Task: estimate the WC result for a Hg substitutional on Ga (site 2 of 2) in Ga3Al2As5 (space group Cm) (substituted fraction x = 1/9) (remark: doubtful: it includes the strain energy of another functional's geometry).
Answer: energy of substitution 1.31 eV